Computed values

| formula | space group | system | method | remark | result | measured |
|---|---|---|---|---|---|---|
| inverse spinel NiFe2O4 | Imma | - | r2SCAN meta-GGA | - | maximum local spin moment 4.103 Bohr magnetons | NiFe2O4 (Fd-3m): ordered moment 4.73 μB (for Fe, octahedral site, neutron diffraction) |
| ClNiO$_{3}$Sr$_{2}$ | - | (100) film, around 8 angstroms thick, outermost nickel swapped out for cobalt | HSE12 | - | maximum local spin moment 2.989 Bohr magnetons | - |
| Co2GaGe | Fm-3m | (110) surface, 4.0 Å film | r2SCAN meta-GGA | doubtful | maximum local spin moment 1.262 Bohr magnetons | - |
| BrClO$_{4}$U$_{2}$ | - | sheet | DFT (PBEsol) | - | maximum local spin moment 0.841 Bohr magnetons; enthalpy of mixing from the two-dimensional end members UO$_{2}$Br and UO$_{2}$Cl of the same structure type 0.103 meV/atom | - |
| Ba3CaSe4 | Cmmm | As substituting for Se (next to 5 Ba and 1 Ca), 1 in 16 | SCAN+rVV10 | doubtful: differences from other cells or methods may come from unequal k-meshes, smearings or other settings | maximum local spin moment 0.341 Bohr magnetons | - |
| ClF$_{5}$KRe | I4mm | - | r2SCAN meta-GGA | - | maximum local spin moment 1.613 Bohr magnetons | - |
| F$_{6}$MoZn | R$\bar{3}$ | (11$\bar{2}$0) surface, 10.4 Å slab | HSE06 hybrid DFT | - | maximum local spin moment 1.265 Bohr magnetons | - |
| EuKNaNbO$_{5}$ | P4/nmm | (100) surface, 8.5 Å slab | DFT (PBEsol) | - | maximum local spin moment 6.084 Bohr magnetons | - |